DFT results

1. GaInSe3TeZn [P1, triclinic]: r2SCAN+rVV10 and r2SCAN frequency of the most intense Raman mode 130 cm^-1, area percentage of the strongest Raman peak 35, scattering efficiency of the strongest Raman line 3300 ×10⁻⁹ per cm per sr, sum of the scattering efficiencies of all Raman lines 9500 ×10⁻⁹ per cm per sr, average electronic contribution to the dielectric constant 7.26
2. CuHg2GaTe4 [I-42m]: r2SCAN+rVV10 √⟨u²⟩ per Cartesian component for Cu at 298 K 0.144 Å, √⟨u²⟩ per Cartesian component for Hg at 298 K 0.169 Å, √⟨u²⟩ per Cartesian component for Ga at 298 K 0.123 Å, √⟨u²⟩ per Cartesian component for Te at 298 K 0.123 Å
3. Er2OS2 [P21/c, monoclinic]: r²SCAN ω_max 539 cm^-1, average phonon frequency 231 cm^-1, Debye temp. (from avg. phonon frequency) 442 K, largest phonon DOS gap 70 cm^-1, zero-point energy (ZPE) 42.9 meV/atom, specific heat cv at 298 K 0.266 kJ/(kg K)
4. Ba2IrO4 [I4/mmm, tetragonal]: r²SCAN % change in a per 1% change in cell volume 0.28, percent c-axis strain at 1% volumetric strain 0.44
5. Li7SbO6 [R3]: r²SCAN √⟨u²⟩ per Cartesian component for Li at 298 K 0.106 Å, √⟨u²⟩ per Cartesian component for Sb at 298 K 0.058 Å, √⟨u²⟩ per Cartesian component for O at 298 K 0.080 Å
6. Tb2S3 (terbium sesquisulfide) [Pnma, orthorhombic], 600 K: r²SCAN lattice thermal conductivity κL in the a direction 1.5 W m⁻¹ K⁻¹, b-direction phonon thermal conductivity kph 2.2 W m⁻¹ K⁻¹, LTC along the c-axis 1.5 W m⁻¹ K⁻¹
7. InNOZn [Pmc21, orthorhombic]: r2SCAN+SOC (remark: The undoped crystal's own electrons and holes change the coefficient by 10 μV/K or more up to 10¹⁸ per cm³ at 300 K, up to 10¹⁹ at 600 K and up to 10²⁰ at 900 K, and the second set's often at heavier doping and lower temperature too. Those values, of which some even have their sign reversed, hang on the gap, and on giving electrons and holes the same relaxation time. r2SCAN usually makes a gap too narrow. HSE06 gives these bands a gap of 1.10 eV) σaa/τ at zero doping and T = 300 K 0.075 ×10¹⁸ per Ω m s, σaa/τ at zero doping and T = 600 K 0.92 ×10¹⁸ per Ω m s, σaa/τ at zero doping and T = 900 K 2.5 ×10¹⁸ per Ω m s, undoped conductivity σ along lattice vector b divided by scattering time τ at 300 K 0.057 ×10¹⁸ per Ω m s, undoped conductivity σ along lattice vector b divided by scattering time τ at 600 K 0.75 ×10¹⁸ per Ω m s, undoped conductivity σ along lattice vector b divided by scattering time τ at 900 K 2.1 ×10¹⁸ per Ω m s
8. Mg3O4Zn [Pm-3m, cubic]: r²SCAN wavenumber of the most intense infrared band 358 cm^-1, integrated intensity of the strongest infrared absorption band 3544 km/mol, total intensity of the IR-active modes 4911 km/mol, wavenumber of the highest-lying longitudinal polar phonon 675 cm^-1